With ωB97M-V/C-PCM//B3LYP-D4, we obtain for the aqueous cleavage of the Si-O bond of SiF3-OSiH3 (a cluster model of SiO2) by HF2⁻ (3 further explicit waters, etchant at 1 mol/L, associative path) (remark: this method missed its lab check) a Gibbs free energy barrier at 25 °C (largest rise from the reactants or any preceding minimum) of 25.2 kJ/mol and a log10(k$_{Eyring}$/s⁻¹) per bond at 25 °C with 1 mol/L etchant of 8.4.
With r2SCAN, we obtain for interstitial O in HfZrO4 (Pc) (net spin 1 μB at charge +1 and 0 μB at charge 0) (remark: one charge is never the lowest (negative U); this method missed its lab check) a donor level (1+/0) above E$_v$ of 0.17 eV and a donor level (1+/0) below E$_c$ of 4.30 eV.
With PBEsol ΔSCF on r²SCAN+rVV10 geometries, we obtain for a surface Zr atom (bonded to 6 O, and to O of the adsorbate; 1.4 Å below the adsorbate-free surface's top heavy atom; one of 2 alike) beside reacted CF3COOH (split into C2F3O2 (on Zr) and H (on O)) on clean m-ZrO$_2$(-111) (coverage = 0.75/nm2) (remark: its lab check passed, but had no case like this; other products may be lower; less sure for a transition metal in a compound) a zirconium 3d5/2 core-electron binding energy shift (ΔCEBE) from the same level in the substrate of 0.00 eV.
With TASK, we obtain for Ga vacancy point defect near the junction of GaN(0001) and Al$_{0.25}$Ga$_{0.75}$N lattice-coherent with it in the plane (6.2 Å into GaN from interface 1, Ga-face GaN (0001) / Al$_{0.25}$Ga$_{0.75}$N, 4-fold N coordination) (remark: one site in one model; the same calculation in HSE06 missed its lab check) an E(0/-1) − E$_V$, with E$_V$ of GaN of 0.89 eV, an E(-1/-2) − E$_V$, with E$_V$ of GaN of 1.31 eV and an E(-2/-3) − E$_V$, with E$_V$ of GaN of 1.74 eV.
With r²SCAN-D4/SMD//B3LYP-D4 with no outer waters, we obtain for the aqueous conversion of [TeO(C2H5NO2)(OH)2] (seesaw, singlet, ligand bound by 1 carboxyl O, protonated at amine N) to [TeO(C2H4NO2)(OH)] (seesaw, singlet, ligand bound by 1 amine N and 1 carboxyl O) (balanced by liquid water; ligand, in any protonation state: glycinate) (remark: not checked against measurements) a standard-state Gibbs free energy change (25 °C) of 20.2 kJ/mol.
Calculations on C_Si near the SiO$_2$/4H-SiC polar-face interfaces (model 3) (interface 1 between SiO$_2$ and the Si face, (0001), of 4H-SiC, site 0.8 Å into the 4H-SiC, bonded to 3 C and 1 O) with r2SCAN (remark: one site in one model; its rebonding leaves an atom further out short of a bond; the same calculation in HSE06 missed its lab check) yield an effective Hubbard correlation energy U of the defect at charge +1 of 0.03 eV.
Calculations on In on Hf's site near the interface of amorphous HfO2 on amorphous InGaZnO4 (5.7 Å into the amorphous HfO2 from interface 1, at a site bonded to 7 O) with HSE06 (remark: one site in one model; involves a charge at which the stack's own anions bond to each other; not converged with the cell's size; this method missed its lab check) yield an effective Hubbard correlation energy U of the defect at charge 0 of -1.23 eV.
Calculations on an In atom (bonded to 4 O; to 5 O without the defect; 2.50 Å from the defect) at an O vacancy (charge 0; the missing O was bonded to 4 In; nearest metals In at 1.4 Å, In at 2.1 Å, In at 2.2 Å, In at 2.5 Å and In at 3.8 Å) in amorphous oxide with a metal composition of In:Ga:Zn = 10:1:1 with LAK on r²SCAN geometries (remark: such values missed their lab check, which had only other elements; a learned potential made the glass; it may ionize in a larger cell) yield a C_Q (e²qQ/h) of ¹¹⁵In of 121 MHz.
With PBE0-D3(BJ)//ωB97X-D3(BJ), we obtain for the gas-phase ion-pair formation e⁻ + GaMe3(thf) → GaMe2(thf)⁺ + CH3⁻ + e⁻ (thf: tetrahydrofuran) (remark: not checked against measurements) a thermochemical threshold E$_{th}$(0 K) of 7.95 eV.
With HSE06 on r²SCAN geometries, we obtain for an O atom (bonded to 2 Ga and 1 Zn; 2.69 Å from the defect) at an O vacancy holding one H (charge -1; as H on metal; the missing O was bonded to 1 In and 2 Ga; nearest metals Ga at 1.7 Å, In at 1.8 Å, Ga at 2.1 Å, Ga at 3.0 Å and Ga at 3.5 Å) in amorphous In-Ga-Zn oxide (In:Ga:Zn = 2:3:1) (remark: such values missed their lab check; a learned potential made the glass; the structure isn't a minimum in HSE06; metals trap two of the electrons, and in HSE06 such forms are almost never as stable as charge +1; includes a lasting rearrangement of the glass) an electric quadrupole coupling constant C_Q of the O-17 nucleus of 5.29 MHz.
With r²SCAN ΔSCF, we obtain for an In atom (with a share of the trapped electrons; neighbours O at 2.08, 2.18 and 2.32 Å; H at 2.19 Å; nearest metal In at 2.90 Å; 1.64 Å from the defect) at an O vacancy holding one H (charge -1; as H on metal; the missing O was bonded to 4 In; nearest metals In at 1.6 Å, In at 2.0 Å, In at 2.3 Å, In at 2.7 Å and In at 3.8 Å) in amorphous oxide with a metal composition of In:Ga:Zn = 4:1:1 (remark: not checked against measurements; a learned potential made the glass; it may ionize in a larger cell; metals trap two of the electrons, and in HSE06 such forms are almost never as stable as charge +1; without the cell's charged background, about 0.2 eV higher per unit of positive charge) an E$_B$(In 3d) − ⟨E$_B$(In 3d, defect-free film)⟩ of -0.19 eV.
Calculations on V/GaN(10-10) (single adatom, bare surface) with rev-vdW-DF2 (remark: the same calculation in r2SCAN+rVV10 missed its lab check on metal adatoms; the adatom is metastable, as it's lower once it enters or rearranges the surface; functionals disagree on its spin) yield a ΔE$_{ads}$ from the free atom (negative = exothermic) of -3.893 eV.
Calculations on the reaction Ni(CH3CH(CH3)NCHCHNC(CH3)CH3)* → Ni* + CH3CH(CH3)NCHCHNC(CH3)CH3* on Ni/Si-terminated NiSi(010) (axes b < a < c) with harmonic transition-state theory on rev-vdW-DF2 (remark: this method missed its lab check on barriers; only an estimate, as no saddle converged) yield a 200 °C forward rate constant, log10(k/s⁻¹) of 1.8, a 300 °C forward rate constant, log10(k/s⁻¹) of 3.8, a 400 °C forward rate constant, log10(k/s⁻¹) of 5.2 and a log₁₀(k_−1/s⁻¹), reverse step, per site with θ = 1 for each reacting adsorbate, T = 300 °C of 2.5.
With r2SCAN, we obtain for B on Si's site next to Ti on Si's site in beta-Si3N4 (P63/m) (in its lowest form at each charge) (remark: the supercell may bias an open shell's anisotropy; not checked against measurements) a lowest principal elastic dipole moment at charge 0 (positive sign: defect expands the lattice) of -2.9 eV, a second-largest principal component of the elastic dipole tensor for charge state 0 (positive if the defect expands the lattice) of -2.9 eV and a largest eigenvalue of the defect force-dipole tensor at charge 0 (positive when the defect expands the lattice) of 4.8 eV.
Calculations on a free-standing (001) slab of monoclinic (P21/c) Hf$_{0.5}$Zr$_{0.5}$O$_2$ with 6 cation layers (Hf and Zr planes in alternation, 2×1 cell, bare slab, 2 Y substituted for Hf and 1 O vacancy per 53 Å² cell, dopants in the next-to-surface cation layer of the pre-doping lower-vacuum-level face) with r²SCAN+rVV10 (remark: not checked against measurements) yield an energy of solution of cubic bixbyite Y$_2$O$_3$ with formation of monoclinic HfO$_2$ of 0.499 eV per Y and a doping-induced shift in the vacuum-level offset (high-E$_{vac}$ side minus low-E$_{vac}$ side, as assigned before doping) of -0.60 eV.
Calculations on an F atom (bonded to W; F-W 1.84 Å; one of 2 alike) of intact adsorbed WF6 on clean Al(111) (coverage = 0.91/nm2) with r²SCAN ΔSCF on r²SCAN+rVV10 geometries (remark: not checked against measurements; partly dissociated, with a bond stretched by over 18%; at best metastable, as a reacted form is lower) yield a BE(F 1s) + Φ(adsorbate-free surface) − BE(F 1s, F bonded to W in WF$_6$ gas) of -4.97 eV, a F 1s BE shift, initial-state part (adsorbate-free surface WF added, reference: F bonded to W in gas-phase WF$_6$) of -1.72 eV and a F 1s BE shift due to final-state effects, referenced to F bound to W in WF$_6$ vapor (WF of the adsorbate-free surface added to the BE) of -3.25 eV.
Calculations on an O atom (bonded to 2 In and 1 Ga; 2.75 Å from the defect) at an O vacancy with one H 2.3 Å away (charge -1; as H on metal; the missing O was bonded to 1 In, 1 Ga and 1 Zn; the metals nearest to the vacant site are Ga at 1.6 Å, In at 1.8 Å, Zn at 2.6 Å, Zn at 2.9 Å and Ga at 3.4 Å) in amorphous In-Ga-Zn oxide (In:Ga:Zn = 2:1:1) with r2SCAN (remark: not checked against measurements; a learned potential made the glass; metals trap two of the electrons, and in HSE06 such forms are almost never as stable as charge +1; without the cell's charged background, about 0.2 eV higher per unit of positive charge; with the core hole its sign may differ) yield an initial-state O 1s core-level shift (CLS) from the mean O binding energy in the defect-free film of -0.43 eV and an O 1s binding energy shift without final-state effects, relative to the same atom in the absence of the defect of -0.15 eV.
With r2SCAN, we obtain for a Ga atom (bonded to 5 O; 3.99 Å from the defect) at an O vacancy (charge +2; the missing O was bonded to 3 Ga; nearest metals Ga at 1.9 Å, Ga at 2.2 Å, Ga at 2.3 Å, Ga at 3.0 Å and Ga at 3.5 Å) in a-GaZnO (Ga:Zn = 5:1) (remark: not checked against measurements; a learned potential made the glass; without the cell's charged background, about 0.2 eV higher per unit of positive charge; with the core hole its sign may differ) an initial-state Ga 1s core-level shift (CLS) from the mean Ga binding energy in the defect-free film of -0.20 eV and a Ga 1s binding energy shift without final-state effects, relative to the same atom in the absence of the defect of 0.09 eV.
Calculations on IrCl(CO)$_3$(ads) → Ir(CO)$_3$(ads) + Cl(ads) on Ir(111) at a CH$_3$ precoverage of 5.8 nm⁻² (cell cross-section 1.03 nm^2) with harmonic transition-state theory on RPBE//rev-vdW-DF2 (remark: an adsorbed state may be short-lived; no saddle, as the path falls straight to the products; may be too fast, as any rise to the separated fragments isn't counted; the reactant is unbound in this method, so this means little) yield a 200 °C forward rate constant, log10(k/s⁻¹) of 11.1, a 300 °C forward rate constant, log10(k/s⁻¹) of 11.4 and a 400 °C forward rate constant, log10(k/s⁻¹) of 11.6.
Calculations on Pt diffusing by the vacancy mechanism in titanium aluminum nitride Ti$_2$AlN (P6$_3$/mmc) (substitutional on the Al site, paired with V_Al) with PBEsol on r²SCAN geometries (remark: the same calculation in r2SCAN missed its lab check) yield an activation energy of diffusion at a fixed vacancy concentration of 0.82 eV.
Calculations on the etch step (*Si)3SiH + Br(g) → (*Si)3Si• + HBr(g) (Br• taking H) on Si(111):H (1 H per top Si) (supercell cross-section 1.15 nm²) with r²SCAN+rVV10 (remark: this method missed its lab check on barriers; a barrierless path may exist; semilocal DFT tends to lower or remove radicals' barriers; the saddle may be that of another motion) yield an activation energy relative to the start of the reaction path of 0.00 eV.
Calculations on a Ga atom (bonded to 5 O; 3.78 Å from the defect) at an O vacancy (charge 0; the missing O was bonded to 3 Ga and 1 Zn; nearest metals Ga at 1.4 Å, Ga at 1.8 Å, Ga at 2.4 Å, Zn at 2.5 Å and Ga at 3.7 Å) in amorphous oxide with a metal composition of In:Ga:Zn = 1:4:1 with r2SCAN (remark: not checked against measurements; a learned potential made the glass; with the core hole its sign may differ) yield an initial-state Ga 1s core-level shift (CLS) from the mean Ga binding energy in the defect-free film of -0.08 eV and a Ga 1s binding energy shift without final-state effects, relative to the same atom in the absence of the defect of -0.10 eV.
With transition-state theory with Eckart tunneling on PBE0-D3(BJ)//ωB97X-D3(BJ), we obtain for the gas-phase addition MoO2Cl2 + SiH3N(CH3)2 → MoO(N(CH3)2)(SiH3O)Cl2 (remark: not checked against measurements; may be far slower at low pressure) a log10(k$_∞$/cm³ molecule⁻¹ s⁻¹) at 100 °C of -18.2, a log10(k$_∞$/cm³ molecule⁻¹ s⁻¹) at 200 °C of -17.9, a log10(k$_∞$/cm³ molecule⁻¹ s⁻¹) at 300 °C of -17.6 and a log10(k$_∞$/cm³ molecule⁻¹ s⁻¹) at 400 °C of -17.4.
With ωB97X-D3(BJ), we obtain for the initial complex of Ta(CH$_3$)$_3$Cl$_2$ with SiCl(CH$_3$)$_3$ on the gas-phase ligand-exchange pathway to Ta(CH$_3$)$_2$Cl$_3$ + Si(CH$_3$)$_4$ (2S+1 = 1) a Ta–C distance (bond broken in the reaction) of 2.15 angstrom, a Ta–C Mayer BO (bond cleaved in the reaction) of 1.11, a Si–Cl distance (bond broken in the reaction) of 2.09 angstrom, a Si–Cl Mayer BO (bond cleaved in the reaction) of 1.00, a r(Ta–Cl) for the bond made in the reaction of 3.48 angstrom and a bond order (Mayer) of the Ta–Cl bond formed on going from reactants to products of 0.11.